SnFe2 (P6_3/mmc) by BEEF-vdW → total magnetic moment per atom 1.43 Bohr magnetons per atom
RhCoMnHf (F-43m) by DFT (LDA) → total magnetic moment per atom 1.21 Bohr magnetons per atom
NiPd3PtFe5 (P4mm), (100) plane strained biaxially by -1.5% by DFT-PBEsol → total magnetic moment per atom 1.61 Bohr magnetons per atom
MnIrO4 (Pmc21) by HSE06+D3(BJ) (remark: doubtful) → total magnetic moment per atom 0.33 Bohr magnetons per atom
Ni4PdCo2Mn (Pmmm) by DFT (LDA) → total magnetic moment per atom 0.79 Bohr magnetons per atom
TiMnCrO6 (P312) by DFT-PBEsol (remark: not the ground state) → total magnetic moment per atom 0.56 Bohr magnetons per atom
Ni3Pd2Co2 (Cm), sheared by +4.5% between the [010] and [100] axes by OFR2 → total magnetic moment per atom 0.91 Bohr magnetons per atom
Al2Co4MoTa (P4/mmm), (001) plane strained biaxially by +0.75% by DFT (r2SCAN) → total magnetic moment per atom 0.62 Bohr magnetons per atom